Crystal	Space group	Case	Theory	Remark	Result
1T-platinum disulfide	P-3m1	Mn_Pt defect	HSE06	-	transition level ε(0/-) measured from the VBM 0.64 eV; transition level ε(0/-) measured down from the CBM 0.58 eV
WSb2O6	P-1	interstitial O	r2SCAN with HSE06 band edges	further charges may be stable	transition level ε(0/2-) measured down from the CBM 0.40 eV